r²SCAN gives an O vacancy (charge +1; the missing O was bonded to 1 In, 1 Ga and 1 Zn; nearest metals Ga at 1.7 Å, Zn at 1.9 Å, In at 2.3 Å, Ga at 2.8 Å and Ga at 3.3 Å) in low-density amorphous InGaZnO<sub>4</sub> (5.53 g/cm³) (remark: not checked against measurements; a learned potential made the glass; this form is never the stable one in HSE06) an In, Ga and H hyperfine-induced ESR width (SD of the full spectrum about its centre) of 66.6 mT, an rms width of the whole ESR spectrum from In, Ga and H hyperfine coupling with the dominant nucleus omitted of 20.2 mT and a spin PR (fraction of the ~170-atom supercell) of 0.047.